At the HSE06 on r²SCAN geometries level, F-43m InAs containing 6.6×10²⁰ cm⁻³ of Cd_In defects (3.7% of In sites) (neutral dopants in a periodic supercell, lattice constants fixed at the undoped r2SCAN+rVV10 values, without SOC) (remark: not checked against measurements) shows a scattering potential of the dopant for valence band holes (product of cell volume and r.m.s. matrix element, wave vector change 0.60 Å⁻¹, 0.28 eV from the band edge) of 18 eV Å³.
At the rev-vdW-DF2 level, CpH adsorbed on Si-terminated NbSi2(10-12) (remark: this method missed its lab check) shows an E<sub>ads</sub> (negative if bound) of -1.39 eV and a formation energy with CH<sub>4</sub>(g) and H<sub>2</sub>(g) as reference states of 4.61 eV.
According to r²SCAN, the B1-TiN(111)/fcc-Rh(111) interface with Ti-terminated TiN (stacking from bottom to top, 7:9 coincidence cell, strain ≤ 0.9%, close-packed rows rotated by 19° from one crystal to the next) (remark: this method missed its lab check; an idealized interface) has a work of adhesion of Rh on TiN of 5.55 J/m².
According to RPBE ΔSCF on r²SCAN+rVV10 geometries, a Mo atom (in Cl3MoO; bonded to O and 3 Cl, and to Si of the surface) of reacted MoOCl4 (split into Cl3MoO (on Ni and Si) and Cl (on Si)) on bare, unpassivated NiSi(010) (space group No. 62, Pnma setting, b shortest) (surface coverage 0.89 nm⁻²) (remark: not checked against measurements; the thin slab distorts; the surface is metastable, as it has a lower form; other products may be lower; less sure for a transition metal in a compound) has a ΔBE(Mo 3d5/2) vs. Mo bonded to O and 4 Cl in MoOCl<sub>4</sub>(g) (adsorbate-free surface work function added) of -6.54 eV.
According to r²SCAN+rVV10//rev-vdW-DF2, the elementary step C<sub>2</sub>H<sub>6</sub>* → C<sub>2</sub>H<sub>5</sub>* + H* at the Si/Ti-terminated (0001) surface of Ti<sub>5</sub>Si<sub>3</sub> (remark: not checked against measurements; run without spin, with rev-vdW-DF2's change with spin added; the program warned about an electronic state) has a reaction energy relative to isolated adsorbed species, without coadsorbate interactions of -2.01 eV.
At the LAK ΔSCF on r²SCAN geometries level, a Zn atom (neighbours O at 1.90, 2.03 and 2.09 Å; H at 1.60 Å; nearest metal Zn at 2.60 Å; 1.6 Å from the defect) at an O vacancy holding one H (charge -1; as H on metal; the missing O was bonded to 1 In, 1 Ga and 2 Zn; nearest metals Zn at 1.8 Å, In at 2.0 Å, Ga at 2.2 Å, Zn at 2.3 Å and In at 3.4 Å) in amorphous InGaZnO<sub>4</sub> generated with a cooling rate of 270 K/ps (remark: not checked against measurements; a learned potential made the glass; it may ionize in a larger cell; metals trap two of the electrons, and in HSE06 such forms are almost never as stable as charge +1; includes a lasting rearrangement of the glass; without the cell's charged background, about 0.2 eV higher per unit of positive charge) shows a Zn 2p chemical shift in binding energy, referenced to the average of all Zn sites in the defect-free film of 0.00 eV.
According to CCSD(T)//ωB97X-D3(BJ), the gas-phase dissociative electron attachment e⁻ + GeH3(SiMe3) → GeH3⁻ + SiMe3 (remark: not checked against measurements) has a minimum energy thermochemically required for the reaction at 0 K of 1.65 eV.
According to r²SCAN-D4//ωB97X-D3(BJ), the gas-phase reaction NbCl<sub>5</sub> + CH<sub>3</sub>OH → Nb(CH<sub>3</sub>O)Cl<sub>4</sub> + HCl (remark: the same calculation in ωB97M-V missed its lab check on activation energies) has a Δ‡H at 298 K (singlet PES, referenced to separated reactants) of -16.3 kJ mol⁻¹.
At the r²SCAN + T-matrix and Boltzmann transport level, B in an interstitial position in zinc-blende InP (F-43m) (N<sub>defect</sub> = 1e20 cm^-3, charge state +1, free-carrier scattering omitted) (remark: this method missed its lab check on dopants that give free carriers; the defect's scattering is probably a little low) shows a reduction in lattice thermal conductivity at 300 K of 69 % and an increase in thermal resistivity at 300 K of 35 m K/kW.
According to RPBE, one molybdenum adatom on a 1×1 commensurate palladium overlayer two atomic layers thick on Ru(0001) (remark: not checked against measurements; functionals disagree on its spin; the added element's arrangement is assumed) has a surface migration energy by the hopping mechanism, easiest direction of 0.065 eV.
At the HISS level, substitutional Sn on the Al site in wurtzite AlN (M<sub>tot</sub> = 0 μ_B at q = +1, M<sub>tot</sub> = 1 μ_B at q = 0) (remark: one charge is never the lowest (negative U); from an extrapolated curve; such barriers missed their lab check, and real ones can be far lower) shows a classical thermal barrier for electron capture from the 1D configuration-coordinate model, starting charge state +1 of 0.02 eV.
At the ωB97M-V//r²SCAN+rVV10 with a CCSD(T) cluster correction level, the reaction O-H* + O-SiH2(NHtBu)* → (O)2SiH2* + tBuNH2 (later ligand exchange; following O-H* + SiH2(NHtBu)2 → O-SiH2(NHtBu)* + tBuNH2; the grafted Si is bonded to one O of the surface) on a-SiO<sub>2</sub> surface, OH coverage 4.1 nm⁻² (cell cross-section 1.45 nm² parallel to the surface) (remark: not checked against measurements; may be largely strain; one patch of a glass that a learned potential made) shows a reaction energy ΔE<sub>r</sub> to the isolated products of 0.78 eV, a surface reaction energy excluding product desorption of 0.10 eV and a desorption energy of the gas-phase product of 0.68 eV.
At the B3LYP-D4/C-PCM with no outer waters level, aqueous [TiO(C2H3O2)2(H2O)2] (distorted pentagonal bipyramidal, singlet, ligand bound by 4 carboxyl O; ligand, in any protonation state: acetate) shows a smallest bond length r(Ti–O) to a ligand carboxyl group of 2.127 angstrom, a longest Ti–O(carboxyl) bond length of 2.142 angstrom, a Ti–O bond length for the oxo ligand of 1.639 angstrom, a shortest Ti–OH2 bond length of 2.152 angstrom and a maximum Ti–O(water) bond length of 2.372 angstrom.
According to scalar-relativistic Hartree-Fock, an isolated Mo⁰–In⁰ atom pair (energies in the center-of-mass system, collision at zero impact parameter, lowest state found) (remark: not checked against measurements) has a classical turning point at 1000 eV of 0.701 angstrom and a classical turning point at 3000 eV of 0.4987 angstrom.
At the B2GP-PLYP-D3(BJ)//ωB97X-D3(BJ) level, the gas-phase dissociation CF3NF2 → CF3 + NF2 (parent molecule: pentafluoromethylamine) (remark: not checked against measurements) shows a bond cleavage energy at 0 K of 2.54 eV.
At the PBEsol + Landauer transport level, the C11b MoSi<sub>2</sub> (112)[1-10] symmetric tilt GB with Zn on Mo sites (number of solute atoms per unit GB area = 1.22 nm⁻²) (remark: the same calculation in r2SCAN missed its lab check on pure metals' clean boundaries; may not be converged; sensitive to the cell, as the crystal has few channels) shows a solute-induced increase in specific grain boundary resistance of -2.2 fΩ m², an AR of 11.5 fΩ m², a R̄ of 62.4 % and an area-normalized Landauer conductance of 0.05420 ×10¹⁵ S/m².
According to optB88-vdW//rev-vdW-DF2, Mo(N(CH<sub>3</sub>)<sub>2</sub>) on the Mo(111) surface (remark: the same calculation in rev-vdW-DF2 missed its lab check) has a formation energy ΔE<sub>f</sub> with respect to solid molybdenum and gaseous CH<sub>4</sub>, NH<sub>3</sub> and H<sub>2</sub> of 0.43 eV.
According to PBEsol (partly with r²SCAN force constants) + T-matrix, substitutional Sn on the Al site in B3 AlP (in the q = +1 charge state) (remark: not checked against measurements; the defect's scattering is probably a little low; a weak resonance can come from the cell's size) has a phonon frequency at the scattering resonance of 2.4 THz.
At the B2GP-PLYP-D3(BJ)//ωB97X-D3(BJ) level, dissociative electron attachment to gas-phase Ru(O)H<sub>2</sub> yielding RuH<sub>2</sub>⁻ + O (remark: not checked against measurements) shows a minimum energy thermochemically required for the reaction at 0 K of 4.33 eV.
At the rev-vdW-DF2 level, cyclo[CCHCCHCH] adsorbed on N-terminated ε-TaN(10-11) shows a total net Bader charge summed over the adsorbate atoms of -1.61 e, a Δφ on adsorption at 1.12 nm² per adsorbate of 0.10 eV and a largest harmonic frequency of the adsorbed species of 3125 cm^-1.
According to PBEsol + transition-state theory with r²SCAN vibrations, the Pd adatom on Pd-terminated Fe2P-type Pd2Si(10-11) (ideal cut, lowest-energy termination) (remark: the same calculation in r2SCAN missed its lab check on pure metals' adatoms; the vibrations may not be converged with the k-points; the crystal distorts easily, so it may depend on the cell; may be far off, as the crystal is nearly unstable; the path runs obliquely to this direction) has a log10 D<sub>defect</sub> (cm²/s) at 300 °C, ∥ [010] of -12.7.
According to r²SCAN-D4//ωB97X-D3(BJ), Br-atom loss on electron ionization of gaseous SiCl<sub>2</sub>Br (products: SiCl<sub>2</sub>⁺ + Br + 2 e⁻) (remark: not checked against measurements) has a minimum energy thermochemically required for the reaction at 0 K of 11.81 eV.
At the HSE level, Cr in an interstitial position in cubic Sc<sub>2</sub>O<sub>3</sub> (remark: a lower state may be missing; this method missed its lab check on levels) shows a PL band width W(300 K) for hole capture by the +2 state of 0.68 eV.
According to GGA-PBEsol, Mn substituting for Cu at the coincidence interface of Al-terminated θ-CuAl2(001) with O-terminated α-quartz SiO2(0001) (one impurity atom per 1.08 nm², near-coincidence match of 3:5 surface cells, in-plane rotation 15°, misfit accommodated by straining SiO<sub>2</sub> 3.5% and -0.4%) (remark: the same calculation in r2SCAN missed its lab check; an idealized interface, with no sites tried inside the SiO2; the partner has distorted; the conductor would break within itself first; the fracture surfaces are metastable; the bare oxygen-rich face may have a lower form) has a Rice-Wang ΔW<sub>sep</sub> per solute, solute retained on the cleaved CuAl<sub>2</sub> surface (< 0 embrittling) of 0.23 eV.